Computed values

## orthorhombic ordered Sr₀.₅Ba₀.₅Al in Amm2, no. 38
HSE results
transverse wave speed c_T in a polycrystalline solid: 1.967 km s⁻¹
Debye characteristic temperature from elastic data: 196.7 K

## monoclinic ordered CaS₀.₈Se₀.₂ in C2/m, no. 12
LDA results
transverse wave speed c_T in a polycrystalline solid: 3.830 km s⁻¹
Debye characteristic temperature from elastic data: 447.5 K